DFT results

PW91 gives Al5SbPAs3 (space group No. 8) (remark: doubtful: it includes the strain energy of another functional's geometry) a mixing energy relative to Al5P2As3 and Al5Sb2As3 in the Cm structure of 10.14 meV per atom.